AuIn (I41/amd) by MS2 (remark: doubtful) -> avg. Fermi velocity v<sub>F</sub> 10.13 10⁵ m/s
MgLa (P4/nmm, #129) by PBEsol (remark: doubtful) -> avg. Fermi velocity v<sub>F</sub> 3.668 10⁵ m/s
HfPt<sub>2</sub>Zn (P4/mmm, #123) by PBEsol (remark: doubtful) -> avg. Fermi velocity v<sub>F</sub> 4.431 10⁵ m/s
ZrPdAuSn (F-43m, #216), on the lattice of ZrPdCuSn by HSE12s (remark: doubtful) -> avg. Fermi velocity v<sub>F</sub> 8.222 10⁵ m/s